Computed values

[r²SCAN+rVV10] slab model of the orthorhombic Pca21 HfO2 (001) surface (free-standing, 6 cation layers), polar axis: c, cell: 1x2 (52 Å²), adsorbates: OH⁻ (positive face) and H⁺ (negative face), pairs per cell: 2 (remark: not checked against measurements): mean cation–O bond length for 2-coordinate O on the positively polarized surface = 1.98 Å, average Bader charge on O atoms bonded to 2 cations at the positively polarized surface = -1.28 e, mean cation–O bond length for 3-coordinate O on the positively polarized surface = 2.17 Å, average Bader charge on O atoms bonded to 3 cations at the positively polarized surface = -1.27 e, mean cation–O bond length for 4-coordinate O on the positively polarized surface = 2.22 Å, average Bader charge on O atoms bonded to 4 cations at the positively polarized surface = -1.37 e
[r²SCAN molecular dynamics] graphite (0001), one impact of a neutral 42 eV Ar atom, normal incidence, impact parameters 0.08 and 1.36 Å to two top-layer C atoms, slab at 0 K, depth measured from the topmost host atom, positive inward (remark: one trajectory, not a mean): E_kin,slab(t = 50 fs) = 12.89 eV, E_kin,slab(t = 83 fs) = 18.84 eV, E_kin,slab(t = 96.4 fs) = 13.99 eV, E_kin,slab(t = 107.9 fs) = 12.65 eV, E_kin,slab(t = 118.8 fs) = 15.28 eV, E_kin,slab(t = 130.6 fs) = 13.19 eV
[RPBE on rescaled r²SCAN geometries] osmium in P63/mmc, unsupported (10-10) film with a thickness of 0.71 nm, made, atomic layers: 6, termination: Os (both surfaces), as-cut outer layer spacing: 0.79 Å (remark: functionals differ widely on its moments): maximum atomic magnetic moment = 0.00 μB
[HSE06-D3(BJ)//r²SCAN+rVV10] amorphous Al2O3 with 7.2 OH per nm², W(CO)6 adsorbed on a full inhibitor layer of (dimethylamino)trimethylsilane (bound by SiMe3(NMe2) + H* → SiC3H9* + C2H7N; 2.7 per nm²), 1.11 nm² cell (remark: not checked against measurements; one patch of a glass that a learned potential made; the slab has a lower form): non-dissociative adsorption energy (negative if bound) = -0.73 eV
[GGA-PBEsol] anatase cell of 16 TiO2 units with 1 Ga and 1 Ta occupying Ti positions, lowest arrangement found, stress-free, space group Pmm2, the ideal anatase cell's axes a ≤ b, single domain at 0 K and fixed strain (remark: the same calculation in r2SCAN+rVV10 missed its lab check): mean static relative permittivity = 46.8, static εr (E ∥ a) = 58.8, b-axis static dielectric constant = 55.0, c-axis static κ = 26.6
[r²SCAN with semicore states] amorphous phase of In-Ga-Zn-O with 1:4:1 cation stoichiometry, O atom (bonded to 1 In and 3 Ga at 1.94 to 2.28 Å), quenched sample no. 2, free of defects (remark: such values missed their lab check; a learned potential made the glass): C_Q(¹⁷O) = 1.51 MHz
[B2GP-PLYP-D3(BJ)//ωB97X-D3(BJ)] gas-phase electron-impact dissociative ionization GaHF + e⁻ → F⁺ + GaH + 2e⁻ (remark: not checked against measurements): thermochemical onset at 0 K = 21.43 eV
[HSE06-D3(BJ)//r²SCAN+rVV10] a-TiO2 (4.1 OH/nm²), reaction O-H* + Ru(EtCp)(dmpd) → O-Ru(dmpd)* + EtCpH (Ru(EtCp)(dmpd) = (2,4-dimethylpentadienyl)(ethylcyclopentadienyl)ruthenium), 1.46 nm² supercell (remark: not checked against measurements; one patch of a glass that a learned potential made): reaction energy before product desorption, relative to the separated reactants = -0.55 eV, overall reaction energy, separated reactants to separated products = 1.07 eV, by-product desorption energy = 1.62 eV
[r²SCAN+rVV10] a free-standing (110) film of 10 cation layers cut from rock salt (Fm-3m) ZnO, bare (remark: not checked against measurements): ⟨M–O⟩ bond length of 4-coordinated surface O atoms = 2.08 Å, average Bader charge of 4-fold coordinated surface O = -1.23 e
[TASK on r²SCAN+rVV10 geometries] tetragonal (P4mm) PbTiO3(001) sandwiched between SrO-terminated SrRuO3(001) electrodes under short-circuit conditions, 17 cation planes thick, ending in TiO2, cubic perovskite SrRuO3 strained to fit the film, abrupt single-domain model, with Hf in place of all the outermost cations at its top interface (remark: not checked against measurements; sensitive to spin; a band edge is near the Fermi level in r2SCAN+rVV10, so carriers may spill into the film; carriers spilled into the film in r2SCAN+rVV10, so barriers and fields reflect a pinned band edge, not the interface): interface-averaged electron Schottky barrier in the up-polarized state minus that in the down-polarized state = 0.70 eV
[transition-state theory on rev-vdW-DF2//r²SCAN+rVV10] clean germanium (001) 2×1 surface under an equibiaxial in-plane strain of −3.0%, reaction PH3(g) → PH2* + H* (dissociative adsorption) at the two atoms of one dimer (bare Ge and bare Ge), 2.41 nm² surface cell (remark: r2SCAN+rVV10 missed its lab check on barriers): log10(rate/s⁻¹) per free site from the gas at 1 Torr, 300 °C = 0.9, log10(rate/s⁻¹) per free site from the gas at 1 Torr, 400 °C = 1.1, log10(rate/s⁻¹) per free site from the gas at 1 Torr, 500 °C = 1.3, log10[k(300 °C)/s⁻¹], starting from the adsorbed state = 4.7, log10[k(400 °C)/s⁻¹], starting from the adsorbed state = 5.9, log10[k(500 °C)/s⁻¹], starting from the adsorbed state = 6.7
[ωB97M-V//ωB97X-D3(BJ)] gaseous NF2CF2 (remark: not checked against measurements): ionization energy (adiabatic) = 8.61 eV
[r²SCAN ΔSCF] amorphous phase of In-Ga-Zn-O with 1:1:4 cation stoichiometry, Zn atom (neighbours O at 1.93, 1.93 and 2.03 Å; H at 1.66 Å; nearest metal Zn at 2.92 Å; 1.66 Å from the defect) at an O vacancy holding two H (charge 0; as two H on metals; the missing O was bonded to 4 Zn; nearest metals Zn at 1.9 Å, Zn at 2.0 Å, Zn at 2.1 Å, Zn at 2.1 Å and Zn at 3.7 Å) (remark: not checked against measurements; a learned potential made the glass; includes a lasting rearrangement of the glass): core-electron binding energy shift ΔCEBE of Zn 2p from the Zn mean in the defect-free film = -0.01 eV
[RPBE on r²SCAN geometries] gold in Fm-3m, substitutional Co on the Au site at the (111) intrinsic stacking fault (remark: not checked against measurements): segregation energy at the site closest to the fault plane (negative = bound) = 0.058 eV, segregation energy at the lowest-energy site near the fault (negative = bound) = 0.003 eV
[PBEsol on r²SCAN geometries] Al in Fm-3m, Sn on Al's site at the top of the slip by 1/6[11-2] on (111) (remark: not checked against measurements): segregation energy at the site closest to the fault plane (negative = bound) = -0.140 eV
[DD-PBE0] a-InGaZnO (In:Ga:Zn = 2:3:1) with one O atom replaced by N, at an O site originally bonded to Ga at 1.86 Å, In at 2.05 Å, Ga at 2.23 Å (remark: a learned potential made the glass; not checked against measurements, and a related check on crystals missed; a single hole may be bound too weakly; one site in one model; may include the glass's own relaxation): (+1/0) defect level below the bottom of the conduction band = 1.06 eV, (0/−1) defect level below the bottom of the conduction band = 1.55 eV, (+1/0) defect level above the top of the valence band = 2.70 eV, (0/−1) defect level above the top of the valence band = 2.20 eV
[RPBE//rev-vdW-DF2] the reaction SiClI2* → SiI2* + Cl* on Si-terminated tetragonal MoSi2(112) (remark: not checked against measurements; a pose with a barely broken bond is lower): ΔEr (each adsorbed species calculated separately) = -0.55 eV
[ωB97M-V//ωB97X-D3(BJ)] gas-phase dissociation EtC≡CEt⁺ → CH3CH2CCCH2 + CH3⁺, parent molecule: 3-hexyne (remark: not checked against measurements): ΔE_diss(0 K) = 4.03 eV
[GGA-PBEsol] wurtzite GaN with Lu on 33.3% of the cation sites, (0001) film at -1% biaxial strain, one quasi-random Ga32Lu16N48 cell (remark: not checked against measurements): √(C33^D/ρ) = 5.66 km s⁻¹
[LAK on r²SCAN geometries] amorphous InGaZnO4, Ga atom (bonded to 5 O; 2.67 Å from the defect) at interstitial H (charge -1; as a hydroxyl; nearest metals Ga at 2.5 Å, Ga at 2.7 Å, In at 2.7 Å, Zn at 2.7 Å and Ga at 2.8 Å) (remark: such values missed their lab check; a learned potential made the glass; it may ionize in a larger cell; metals trap two of the electrons, and in HSE06 such forms are almost never as stable as charge +1; includes a lasting rearrangement of the glass): ⁷¹Ga quadrupolar coupling constant C_Q = 11.9 MHz
[RPBE on rescaled rev-vdW-DF2 geometries] single chlorine solute atom on a substitutional site 4.6 Å below the (10-10) surface of ruthenium (remark: the same calculation in rev-vdW-DF2 missed its lab check on pure metals): energy to replace one ruthenium atom with chlorine, referred to gaseous HCl less half a molecule of H2 and to solid ruthenium = 4.91 eV
[ωB97M-V/SMD//B3LYP-D4] the aqueous cleavage of the Si-O bond of Si(OSiH3)2(OCH3)-OSiH3 (a cluster model of SiO2) by HF with H3O⁺, 3 further explicit waters, etchant at 1 mol/L, its parts already together, associative path (remark: this method missed its lab check): E_elec(PC) rel. to isolated reactants = -54.9 kJ mol⁻¹
[r²SCAN+rVV10//rev-vdW-DF2] reaction 11 Al(C2H5)3(g) + RuF5(g) → RuAl6(s) + 5 Al(C2H5)2F(g) + 23/2 C2H4(g) + 23/2 C2H6(g) (remark: this method missed its lab check, putting depositions too far uphill): ΔE_elec of reaction = -11.69 eV, Gibbs free energy change at 200 °C for gaseous reactants and products each at 1 bar = -21.68 eV, Gibbs free energy change at 300 °C for gaseous reactants and products each at 1 bar = -23.65 eV, Gibbs free energy change at 400 °C for gaseous reactants and products each at 1 bar = -25.55 eV
[r²SCAN+rVV10] a-SiO2 (4.1 OH/nm²), C atom (in C5H15N2Si; bonded to 3 H and Si) of the adsorbed product of the step O-H* + SiMe2(NMe2)2 → O-SiMe(NMe2)2* + CH4, adsorbed at a surface density of 0.69 × 10¹⁴ per cm² (remark: one small patch, and a learned potential made the glass; the surface is metastable, as it has a lower form; the product may have lower forms): C-H bond distance = 1.09 Å, C-Si bond distance = 1.85 Å, height relative to the topmost heavy atom of the surface before adsorption = 2.0 Å